Pca2₁ ZrO2 with Sr on 3.12% and Nb on 6.25% of the cation sites, 0 GPa, Zr29Nb2SrO64 quasirandom supercell, single configuration
functional: LDA
remark: not checked against measurements
calculated E_gap (counting any defect levels): 3.12 eV

single Br atom on free-standing graphene with a divacancy whose 4 edge carbons are substituted by N
functional: HSE06-D3(BJ) on r2SCAN+rVV10 geometries
remark: barely checked against measurements
E(host) + E(free atom) − E(host + atom) at the lowest-energy site: 0.54 eV
relative energy at the most stable site, ½ Br2 reference: 0.61 eV
energy relative to an adatom on the pristine sheet, at its deepest site: 0.04 eV